PET-OMat-S (machine-learned potential) gives the FeMnSi (10-10) surface (P-62m, no. 189) (10.9 Å film) a surface energy of 2.32 J/m².

HSE06+D3(BJ) gives Ta substituting for Zr in ZrTiSe4 (P2/m) (1 in 4) a substitution energy of 1.98 eV.

HSE06 gives ThCs2I2Br4 (I4/mmm, no. 139) a volume of 45.7 Å³ per atom.

HSE06 predicts that Sn-site Pb (site 2 of 3) in Sn6Nb6Ca (P6/mmm, no. 191) (1 in 18) has a substitution energy of 0.56 eV.

PBEsol predicts that RaI4 (P-1, no. 2) has a lattice constant a of 5.837 Å, a lattice constant b of 8.680 Å, a lattice constant c of 9.015 Å, a density of 5.728 g/cm³, a mean distance to the nearest neighbour of 3.135 Å and a shortest distance between two atoms of 2.812 Å.

HSE06 gives SnRhIrHf (I-4m2, no. 119) a shear modulus (Hill average) of 95.33 GPa, a Young's modulus (Hill average) of 249.3 GPa, an elastic constant C11 of 297.8 GPa, an elastic constant C12 of 179.2 GPa, an elastic constant C13 of 156.9 GPa and an elastic constant C33 of 367.6 GPa.

HSE06 predicts that Ag-site Mg in SnGa6Ag (P4/mmm, no. 123) (1 in 4) (remark: doubtful: it includes the strain energy of another functional's geometry) has a substitution energy of -0.47 eV.

r2SCAN gives MnCuCs2Cl6 (I4/mmm, no. 139) a lattice constant a of 7.211 Å, a lattice constant c of 9.935 Å, a density of 3.838 g/cm³, a mean distance to the nearest neighbour of 2.587 Å and a shortest distance between two atoms of 2.253 Å.

rev-vdW-DF2 gives a neutral N vacancy (next to 2 Hf and 4 Ti) in HfTi3C2N2 (Pmmm) (32-atom cell) a density of states within about 0.4 eV of the Fermi level of 0.290 states/eV per atom.

r2SCAN+rVV10 gives the Pd4Cr (001) surface (I4/m, no. 87) (3.9 Å film) (remark: not the ground state) a density of states within about 0.2 eV of the Fermi level of 1.250 states/eV per atom, a spin polarisation near the Fermi level of 62.46 % and a largest spin moment on one atom of 3.603 μB.

HSE06 gives the FeNb8 (010) surface (Fmmm, no. 69) (19.4 Å film) a density of states within about 0.2 eV of the Fermi level of 0.726 states/eV per atom.

HISS gives the SnCdPb3Te5 (010) surface (Cm, no. 8) (4.5 Å film) an electron affinity of 3.64 eV.